Relaxed structures from a DFT study of F on O's site next to N on O's site in Al2O3 (R-3c)

They can include metastable forms, forms that only their symmetry keeps from distorting, and reference structures, such as a clean host or a free molecule. Many lattices were held, and may come from another functional. Learned potentials proposed many of the starting structures, and made any amorphous part.

A supercell with the defect (76 Al, 1 F, 1 N and 112 O atoms, charge -1, net moment 1 μB), relaxed in HSE06:
190
Lattice="4.7596 10.9917 -4.3321 7.1393 -9.6178 -4.3321 -11.8989 -1.374 -4.3321" pbc="T T T"
Al -0.005 -0.008 -11.059
Al 0.019 -2.736 -10.591
Al -2.37 1.381 -10.602
Al 2.379 1.368 -10.599
O -3.094 -2.819 -9.75
O -3.107 2.862 -9.759
O -2.987 -5.29 -9.731
O -0.869 -4.085 -9.735
O 1.667 -2.854 -9.75
O -0.721 -1.255 -9.743
O 4.032 -1.266 -9.749
O -3.302 0.018 -9.75
O 1.463 -0.007 -9.731
O 6.214 -0.006 -9.75
O -0.731 1.265 -9.738
O 4.03 1.254 -9.742
O 1.667 2.85 -9.714
O -0.927 4.122 -9.728
O -3.114 5.382 -9.738
Al 0.005 -5.498 -8.912
Al -4.667 -5.36 -8.918
Al 2.389 -1.37 -8.901
Al 7.136 -1.377 -8.902
Al -2.378 -1.35 -8.907
Al 0.006 2.748 -8.901
Al 4.749 2.744 -8.902
Al -4.756 2.752 -8.912
Al -2.377 6.868 -8.907
Al -4.663 -8.24 -8.365
Al -2.326 -4.09 -8.42
Al 2.374 -4.112 -8.439
Al -4.766 0.007 -8.426
Al 0.009 0.002 -8.421
Al 4.76 0.004 -8.429
Al 9.52 0.002 -8.425
Al -2.375 4.122 -8.429
Al 2.377 4.125 -8.413
Al -4.757 8.253 -8.425
O -6.386 -8.35 -7.595
O 0.717 -6.763 -7.586
O -1.44 -5.483 -7.565
O 3.254 -5.517 -7.611
O -3.998 -4.198 -7.577
O 0.738 -4.229 -7.577
O 5.457 -4.241 -7.578
O -6.412 -2.621 -7.571
O -1.637 -2.618 -7.572
O 3.114 -2.637 -7.582
O 7.865 -2.624 -7.57
O -3.837 -1.363 -7.581
O 0.927 -1.376 -7.578
O 5.679 -1.362 -7.59
O 10.448 -1.37 -7.582
O -6.414 -0.103 -7.584
O -1.649 -0.107 -7.585
O 3.114 -0.112 -7.581
O 7.866 -0.098 -7.583
O -4.032 1.488 -7.592
O 0.729 1.484 -7.576
O 5.489 1.49 -7.583
O 10.243 1.478 -7.57
O -6.216 2.748 -7.585
O -1.459 2.748 -7.581
O 3.305 2.748 -7.574
O 8.066 2.757 -7.592
O -4.029 4.009 -7.59
O 0.728 4.01 -7.574
O 5.488 4.01 -7.582
O -6.405 5.606 -7.587
O -1.65 5.609 -7.58
O 3.111 5.607 -7.57
O -3.836 6.87 -7.583
O 0.92 6.872 -7.571
O -6.408 8.128 -7.577
O -1.65 8.13 -7.579
O -4.027 9.726 -7.583
O -3.837 -9.649 -7.524
O -1.636 -8.358 -7.549
O -4.016 -6.75 -7.469
O -6.228 -5.461 -7.538
Al -7.127 -6.863 -6.748
Al -2.36 -6.87 -6.718
Al 2.337 -6.907 -6.745
Al -4.757 -2.736 -6.732
Al 0.01 -2.744 -6.732
Al 4.769 -2.73 -6.726
Al 9.539 -2.74 -6.737
Al -7.161 1.383 -6.74
Al -2.383 1.376 -6.747
Al 2.381 1.372 -6.735
Al 7.141 1.394 -6.742
Al -4.756 5.493 -6.75
Al 0.002 5.494 -6.728
Al 4.76 5.493 -6.733
Al -2.388 9.616 -6.745
Al 4.607 -5.5 -6.354
Al 2.373 -9.631 -6.26
Al -0.003 -5.488 -6.257
Al -7.142 -1.369 -6.256
Al -2.377 -1.371 -6.257
Al 2.38 -1.374 -6.258
Al 7.152 -1.334 -6.262
Al -4.772 2.742 -6.267
Al 0.002 2.743 -6.257
Al 4.754 2.751 -6.254
Al -2.38 6.869 -6.26
Al 7.143 6.866 -6.256
Al -4.752 -5.505 -6.249
Al -9.574 2.737 -6.196
Al 2.379 6.864 -6.248
F 6.069 -5.895 -5.485
O 4.017 -9.742 -5.415
O 6.363 -8.228 -5.442
O 1.626 -8.147 -5.423
O -0.917 -6.862 -5.403
O 3.775 -6.892 -5.443
O -3.1 -5.595 -5.386
O 1.64 -5.605 -5.415
O -5.477 -4.006 -5.407
O -0.727 -4.006 -5.408
O 4.021 -4.012 -5.425
O -8.056 -2.753 -5.417
O 1.457 -2.75 -5.415
O -3.297 -2.74 -5.409
O 6.196 -2.637 -5.397
O -10.25 -1.52 -5.417
O -5.488 -1.485 -5.415
O -0.726 -1.488 -5.419
O 4.013 -1.478 -5.409
O -7.861 0.109 -5.415
O -3.116 0.109 -5.423
O 1.652 0.105 -5.425
O 6.41 0.141 -5.417
N -10.526 1.394 -5.402
O -5.681 1.372 -5.419
O -0.929 1.364 -5.432
O 3.838 1.371 -5.419
O -7.855 2.641 -5.419
O -3.121 2.628 -5.437
O 1.65 2.634 -5.417
O 6.409 2.649 -5.422
O -5.487 4.236 -5.426
O -0.733 4.234 -5.43
O 4.027 4.235 -5.415
O -3.301 5.488 -5.423
O 1.454 5.499 -5.412
O 6.217 5.494 -5.42
O -0.735 6.754 -5.405
O 4.033 6.756 -5.414
O 1.646 8.349 -5.41
O 6.413 8.343 -5.413
O 3.831 9.592 -5.418
Al 4.766 -8.243 -4.595
Al -2.379 -4.117 -4.562
Al 2.377 -4.12 -4.568
Al -9.557 0.033 -4.624
Al -4.768 0 -4.576
Al -0.001 -0.007 -4.58
Al 4.759 0.002 -4.571
Al -2.373 4.1 -4.614
Al 4.764 8.236 -4.572
Al 2.37 4.124 -4.546
Al 2.373 -6.87 -4.101
Al -4.76 -2.752 -4.089
Al -0.002 -2.754 -4.089
Al 4.767 -2.744 -4.079
Al -7.158 1.367 -4.098
Al -2.384 1.356 -4.102
Al 2.379 1.374 -4.091
Al -0.012 5.497 -4.067
Al 4.751 5.491 -4.089
O 3.112 -5.385 -3.257
O -6.22 -0.005 -3.254
O -1.471 -0.03 -3.273
O -4.041 1.249 -3.259
O 0.717 1.214 -3.293
O -1.668 2.845 -3.299
O 3.111 2.86 -3.272
O 0.89 4.129 -3.268
O 3.109 5.389 -3.253
O 0.922 -4.127 -3.249
O -1.653 -2.866 -3.247
O 3.106 -2.861 -3.249
O -4.036 -1.27 -3.248
O 0.728 -1.284 -3.249
O 3.299 0 -3.248
Al -2.387 -1.381 -2.407
Al 2.378 -1.378 -2.403
Al 0.033 2.672 -2.407
Al -0.005 -0.03 -1.925
